Computed values

Task: estimate the Boltzmann transport at a constant relaxation time (r²SCAN's bands fitted to HSE06's, with spin-orbit coupling) result for pyrite-type MgTe2 (Pa-3) (temperature: 600, bands: hse06, doping: 21).
Answer: n-type Seebeck coefficient S (CRTA, n = 10²¹ cm⁻³, T = 600 K) -114 μV K⁻¹, electron transport effective mass at 600 K and a carrier density of 10²¹ cm⁻³ 1.55 m_e, N_v*K* at 600 K for an electron density of 10²¹ cm⁻³ 1.6, maximum n-type power factor at 600 K (τ = 10 fs) 28.7 μW/(cm K²), (S²σ)_max for electron doping along the highest-PF axis (CRTA, τ = 10 fs, T = 600 K) 28.7 μW/(cm K²) and n-type power factor anisotropy at 600 K (best-axis peak over worst-axis value at the same doping) 1.0

Task: estimate the Boltzmann transport at a constant relaxation time (r²SCAN's bands fitted to HSE06's, with spin-orbit coupling) result for cubic Li₃P (lithium phosphide) (#225) (temperature: 600, bands: hse06, doping: 21).
Answer: n-type Seebeck coefficient S (CRTA, n = 10²¹ cm⁻³, T = 600 K) -57 μV K⁻¹, electron transport effective mass at 600 K and a carrier density of 10²¹ cm⁻³ 0.49 m_e, N_v*K* at 600 K for an electron density of 10²¹ cm⁻³ 2.8, maximum n-type power factor at 600 K (τ = 10 fs) 24.6 μW/(cm K²), (S²σ)_max for electron doping along the highest-PF axis (CRTA, τ = 10 fs, T = 600 K) 24.6 μW/(cm K²) and n-type power factor anisotropy at 600 K (best-axis peak over worst-axis value at the same doping) 1.0

Task: estimate the Boltzmann transport at a constant relaxation time (r²SCAN's bands fitted to HSE06's, with spin-orbit coupling) result for cubic lithium antimonide (temperature: 600, bands: hse06, doping: 21).
Answer: n-type Seebeck coefficient S (CRTA, n = 10²¹ cm⁻³, T = 600 K) -50 μV K⁻¹, electron transport effective mass at 600 K and a carrier density of 10²¹ cm⁻³ 0.42 m_e, N_v*K* at 600 K for an electron density of 10²¹ cm⁻³ 2.8, maximum n-type power factor at 600 K (τ = 10 fs) 22.6 μW/(cm K²), (S²σ)_max for electron doping along the highest-PF axis (CRTA, τ = 10 fs, T = 600 K) 22.6 μW/(cm K²) and n-type power factor anisotropy at 600 K (best-axis peak over worst-axis value at the same doping) 1.0

Task: estimate the Boltzmann transport at a constant relaxation time (r²SCAN's bands fitted to HSE06's, with spin-orbit coupling) result for orthorhombic CaO₂ (calcium peroxide) (#64) (temperature: 600, bands: hse06, doping: 21).
Answer: n-type Seebeck coefficient S (CRTA, n = 10²¹ cm⁻³, T = 600 K) -168 μV K⁻¹, electron transport effective mass at 600 K and a carrier density of 10²¹ cm⁻³ 1.82 m_e, N_v*K* at 600 K for an electron density of 10²¹ cm⁻³ 2.8, maximum n-type power factor at 600 K (τ = 10 fs) 43.7 μW/(cm K²), (S²σ)_max for electron doping along the highest-PF axis (CRTA, τ = 10 fs, T = 600 K) 55.9 μW/(cm K²) and n-type power factor anisotropy at 600 K (best-axis peak over worst-axis value at the same doping) 2.1

Q: What does Boltzmann transport at a constant relaxation time (r²SCAN's bands fitted to HSE06's, with spin-orbit coupling) give for marcasite FeS2 (Pnnm) (temperature: 600, bands: hse06, doping: 21)?
A: The n-type Seebeck coefficient S (CRTA, n = 10²¹ cm⁻³, T = 600 K) is -109 μV K⁻¹, the electron transport effective mass at 600 K and a carrier density of 10²¹ cm⁻³ is 1.10 m_e, the N_v*K* at 600 K for an electron density of 10²¹ cm⁻³ is 2.4, the maximum n-type power factor at 600 K (τ = 10 fs) is 30.2 μW/(cm K²), the (S²σ)_max for electron doping along the highest-PF axis (CRTA, τ = 10 fs, T = 600 K) is 38.9 μW/(cm K²) and the n-type power factor anisotropy at 600 K (best-axis peak over worst-axis value at the same doping) is 2.2.

Q: What does Boltzmann transport at a constant relaxation time (r²SCAN's bands fitted to HSE06's, with spin-orbit coupling) give for monoclinic KHf₂SbS₆ (#12) (temperature: 600, bands: hse06, doping: 21)?
A: The n-type Seebeck coefficient S (CRTA, n = 10²¹ cm⁻³, T = 600 K) is -170 μV K⁻¹, the electron transport effective mass at 600 K and a carrier density of 10²¹ cm⁻³ is 2.29 m_e, the N_v*K* at 600 K for an electron density of 10²¹ cm⁻³ is 2.1, the maximum n-type power factor at 600 K (τ = 10 fs) is 35.8 μW/(cm K²), the (S²σ)_max for electron doping along the highest-PF axis (CRTA, τ = 10 fs, T = 600 K) is 53.0 μW/(cm K²) and the n-type power factor anisotropy at 600 K (best-axis peak over worst-axis value at the same doping) is 11.1.

Q: What does Boltzmann transport at a constant relaxation time (r²SCAN's bands fitted to HSE06's, with spin-orbit coupling) give for Cs2PtTe2 (Immm) (temperature: 600, bands: hse06, doping: 21)?
A: The n-type Seebeck coefficient S (CRTA, n = 10²¹ cm⁻³, T = 600 K) is -106 μV K⁻¹, the electron transport effective mass at 600 K and a carrier density of 10²¹ cm⁻³ is 0.79 m_e, the N_v*K* at 600 K for an electron density of 10²¹ cm⁻³ is 3.8, the maximum n-type power factor at 600 K (τ = 10 fs) is 45.1 μW/(cm K²), the (S²σ)_max for electron doping along the highest-PF axis (CRTA, τ = 10 fs, T = 600 K) is 81.6 μW/(cm K²) and the n-type power factor anisotropy at 600 K (best-axis peak over worst-axis value at the same doping) is 34.6.

Q: What does Boltzmann transport at a constant relaxation time (r²SCAN's bands fitted to HSE06's, with spin-orbit coupling) give for half-Heusler FeZrTe (temperature: 600, bands: hse06, doping: 21)?
A: The n-type Seebeck coefficient S (CRTA, n = 10²¹ cm⁻³, T = 600 K) is -204 μV K⁻¹, the electron transport effective mass at 600 K and a carrier density of 10²¹ cm⁻³ is 1.30 m_e, the N_v*K* at 600 K for an electron density of 10²¹ cm⁻³ is 7.5, the maximum n-type power factor at 600 K (τ = 10 fs) is 90.6 μW/(cm K²), the (S²σ)_max for electron doping along the highest-PF axis (CRTA, τ = 10 fs, T = 600 K) is 90.6 μW/(cm K²) and the n-type power factor anisotropy at 600 K (best-axis peak over worst-axis value at the same doping) is 1.0.